{"compound": "Ba2FeInO5", "space_group": "Cmc21", "method": "HSE", "calculated minimum direct band gap [eV]": 3.90}
{"compound": "FrNaPo", "space_group": "P4/nmm", "method": "r2SCAN+rVV10", "effective mass of electrons [m₀]": 0.17}
{"compound": "C4H16Cd2O15S", "space_group": "C2/c", "method": "r2SCAN+rVV10 shifted to the HSE06 gap", "optical absorption edge at 1 μm⁻¹ (direct transitions only) [eV]": 6.85, "calculated energy difference ΔE (absorption onset minus band gap) [eV]": 0.40, "optical absorption edge at 10 μm⁻¹ (direct transitions only) [eV]": 7.51, "α_dir(589 nm) [per μm]": 0.00, "theoretical maximum power conversion efficiency of a 0.5 μm thick solar cell from direct absorption [%]": 0.0}
{"compound": "C2H6Cl4STe", "space_group": "P21/c", "method": "r2SCAN+SOC", "energy separation of the spin-split valence bands [meV]": 0.00, "valence-band spin-splitting strength α_v [eV Å]": 0.00, "CB spin splitting [meV]": 0.00, "SOC-induced spin-splitting parameter α (conduction band) [eV Å]": 0.00}
{"compound": "Ba3CaNb2O9", "space_group": "P-3m1", "method": "r²SCAN", "shear modulus G [GPa]": 78.3, "tensile modulus [GPa]": 196, "negative ratio of transverse to axial strain": 0.25, "ρ [g/cm³]": 5.87, "modulus of hydrostatic compression [GPa]": 130, "universal elastic anisotropy index": 0.06}
{"compound": "RaNpS3", "space_group": "Pnma", "method": "r2SCAN+rVV10", "avg. Bader vol. (Ra) [Å3]": 31.5, "avg. Bader vol. (Np) [Å3]": 18.7, "avg. Bader vol. (S) [Å3]": 30.8}
{"compound": "TaMoO4", "space_group": "I41md", "method": "r2SCAN+U", "elastic constant C11 [GPa]": 582, "elastic constant C12 [GPa]": 44.6, "elastic constant C13 [GPa]": 183, "elastic constant C33 [GPa]": 263, "elastic constant C44 [GPa]": 90.6, "elastic constant C66 [GPa]": 39.5}
{"compound": "Ag3Al7", "space_group": "P-1", "method": "r²SCAN", "Ag-4d N(E_F) per eV per Ag atom": 0.063, "Al-3p N(E_F) per eV per Al atom": 0.25}
{"compound": "Fe2CoPdPt4", "space_group": "P4mm", "method": "r²SCAN", "magnetic moment [Bohr magnetons per atom]": 1.27}
{"compound": "NaFeTc2O8", "space_group": "C2/m", "method": "HSE", "calculated energy gap [eV]": 0.00}
{"compound": "YWN3", "space_group": "Ama2", "method": "r2SCAN+SOC", "energy separation of the spin-split valence bands [meV]": 10, "CB spin splitting [meV]": 0.00}
{"compound": "Ti5Rh6Au", "space_group": "Immm", "method": "r²SCAN", "Ti-3d N(E_F) per eV per Ti atom": 0.87, "Rh-4d N(E_F) per eV per Rh atom": 0.40, "Au-5d N(E_F) per eV per Au atom": 0.15}
{"compound": "Rh5Sb", "space_group": "Cmmm", "method": "r²SCAN", "ρ × λ (worst axis) [×10⁻¹⁶ Ω m²]": 15.2}
{"compound": "magnesite (MgCO3)", "space_group": "R-3c", "method": "r²SCAN", "rate of change of the band gap with pressure [meV/GPa]": 13.4, "calculated ∂E_g/∂(ln V) [eV]": -1.52, "calculated hydrostatic deformation potential of the lowest direct gap (dE/d ln V) [eV]": -0.07, "modulus of hydrostatic compression [GPa]": 113, "measured": "bulk modulus = 103 GPa (magnesite, powder, K0' = 4, high-pressure X-ray diffraction)"}
{"compound": "Zr2PdC", "space_group": "Cmcm", "method": "r²SCAN", "plasma frequency ω_p [eV]": 2.79, "√⟨v_F²⟩ [×10⁵ m/s]": 2.94, "ρλ [×10⁻¹⁶ Ω m²]": 21.3, "plasma frequency along the direction where it is lowest [eV]": 2.01, "largest principal plasma frequency [eV]": 3.79, "product of bulk resistivity and mean free path (ρ_0λ) along the optimal axis [×10⁻¹⁶ Ω m²]": 13.0}
{"compound": "Cs2CrCl5", "space_group": "P4/mmm", "method": "r2SCAN+U+rVV10", "Cr NQCC (absolute value) [MHz]": 26.0, "highest Cr NQR frequency [MHz]": 13.0}